First-principles data

Crystal	Symmetry	Case	Functional	Average nearest-neighbour interatomic distance [Å]	z_max − z_min of the slab's atomic positions [Å]	Shortest nearest-neighbor distance [Å]
ordered PdGe0.5Si0.5	P4/mmm	(110) surface plane, thickness t = 6.5 Å	PBE	2.579	4.306	2.425
ordered Ge0.5Si0.5O2	P-421m	(100) surface plane, thickness t = 8.5 Å	LDA	1.760	8.310	1.696